RuRh2Pt (100) (space group I-4m2, #119), 9.5 Å film by r²SCAN+SOC => surface energy 2.69 J/m2
Ca2Zn3Ge (110) (space group Pmc21, #26), 11.4 Å film by BEEF-vdW (remark: doubtful: it includes the strain energy of another functional's geometry) => surface energy 0.96 J/m2